Simulation summary

With r2SCAN, we obtain for Eu2 In1 Mg1 (space group Fm-3m, No. 225) a theoretical density of 5.93 g/cc, an energy relative to the most stable decomposition products of -12 meV per atom, a cohesive energy of 2.49 eV/atom and a Fermi-level density of states of 0.72 per eV per atom.
Calculations on MnPO4 (space group I-4) with r2SCAN+U yield a formation energy of -2.26 eV/atom.
Calculations on Pb3 Y1 (space group Pm-3m, No. 221) with derived from the RPA on formation and cohesion (on PBEsol's orbitals) yield a RPA formation energy of the compound per Pb atom of -0.47 eV.
Calculations on B10 Ba2 H2 Na2 O19 (space group C2, No. 5) with r2SCAN yield a formation energy of -2.60 eV/atom.